{"compound": "clean (110) surface of GaAs", "system": "reaction Sn (adatom) + Ga (top layer) → Sn (top layer) + Ga (adatom) (incorporation of an adatom), in-plane supercell area 1.35 nm²", "method": "r2SCAN+rVV10", "Bader charge of Sn as an adatom [e]": 0.37, "Bader charge of the Sn atom in the top layer [e]": 0.64}
{"compound": "SnF4(001)", "system": "top Sn atom (originally bonded to 6 F) carrying 2 NH3, 1.65 nm² cell", "method": "r2SCAN+rVV10", "Bader atomic charge of Sn [e]": 2.67, "Q_Bader(ligands, total) [e]": 0.52, "distance the Sn atom is displaced outwards [Å]": 0.97, "d_min(Sn–surface) [Å]": 2.08, "number of bonds still linking the Sn atom to the surface": 5}